Simulation summary

ZnMnTi2O6 (R3)
functional: r2SCAN+U
ρ: 4.92 g/cm3
energy above the lowest-energy combination of other phases: 41 meV atom⁻¹

Bi4Cu3V2O14 (P-1)
functional: r2SCAN+U
maximum atomic magnetic moment μ_max: 0.68 μ_B
magnetic polarization J: 0.00 T
ferromagnetic stabilization energy relative to the lowest competing magnetic order: -7 meV per magnetic atom

ordered In0.25Al0.75As (P-43m), point defect Fe(Al)
functional: the study of a defect (r2SCAN, against HSE06's band edges)
energy of formation of the defect with the Fermi energy at the gap centre, in the growth limit that favours it: 0.91 eV

Pb2TeO5 (C2/c)
functional: HSE06
calculated minimum direct band gap: 3.65 eV
calculated band gap with SOC: 3.23 eV